Calculated properties

* reaction Ir(cod)(Cp)* → Ir(cod)* + (Cp)* on Ir(111) precovered with 1.2 (Cp) per nm², 1.61 nm² cell, cod: 1,5-cyclooctadiene: rev-vdW-DF2 (remark: DFT didn't follow the whole path) Ir-C separation at the saddle point for the dissociating bond 2.11 Å, magnitude of the imaginary vibrational wavenumber at the saddle point, slab kept rigid 60 1/cm, total net Bader charge of the adsorbed species in the TS geometry 0.00 e, ZPE correction to E_a,fwd -0.06 eV
* hydroxylated alpha-Al2O3 (0001) carrying 15.3 × 10¹⁴ bridging OH/cm², band of the O-H stretch of hydrogen-bonded OH bonded to two Al (one mode per cell) at the reacting site before the step O-H* + Si(nPr)Cl3 → O-Si(nPr)Cl2* + HCl, supercell cross-section 1.4 nm²: DFT-PBEsol (remark: such values missed their lab check in r2SCAN+rVV10) harmonic vibrational frequency 3403 1/cm
* monoclinic HfO2, complex of carbon on the oxygen site and sulfur on the oxygen site, charge +1, spin 1/2, on the O site with 3 Hf at a mean 2.08 Å and the O site with 3 Hf at a mean 2.08 Å, about C1 symmetry, nucleus: O with 3 Hf at 2.04 to 2.16 Å, 3.93 Å from the atom with the most spin: DD-PBE0 on HSE06 geometries a_iso(¹⁷O) -5.80 MHz, axial component of the ¹⁷O hyperfine tensor, (A∥ − A_iso)/2 -3.39 MHz, oxygen-17 quadrupole coupling constant (QCC) 1.08 MHz, Voronoi spin population of the atom 0.021 electrons
* amorphous InGaZnO4 with a low mass density of 5.24 g cm⁻³, O atom (neighbours Ga at 1.81 Å (which has 4 O), Zn at 1.87 Å (3 O), Zn at 1.98 Å (4 O)), pristine structure from quench run 6, 1 eV line broadening, absolute energy scale set by the measured peak of ZnO: r²SCAN with a full core hole (remark: not checked against measurements; a learned potential made the glass) X-ray absorption cross-section σ at O K-edge peak 1 of 2 1.09 Mb, cross section at the 2nd of 2 maxima in the O K-edge NEXAFS 1.12 Mb